DFT results

Ti8Si5Ge3 [P2/m], +4.5% biaxial strain in the (001) plane, other dimensions held
functional: DFT-r2SCAN
density of electronic states g(E) within roughly 0.4 eV on either side of the Fermi level: 0.578 states/eV per atom

NbW3S7Se [Cm]
functional: GFN1-xTB (tight binding)
density of electronic states g(E) within roughly 0.4 eV on either side of the Fermi level: 0.325 states/eV per atom

tetragonal RuW [No. 123]
functional: DFT-PBE
density of electronic states g(E) within roughly 0.4 eV on either side of the Fermi level: 0.934 states/eV per atom
energy relative to the R-3m ordering: -86.99 meV per atom

orthorhombic HfO₈Ti₂V [No. 65], [100] axis strained by +1.6%, remaining dimensions unchanged
functional: DFT-PBEsol
remark: doubtful
density of electronic states g(E) within roughly 0.4 eV on either side of the Fermi level: 0.277 states/eV per atom
spin polarization around the Fermi energy: 90.05 %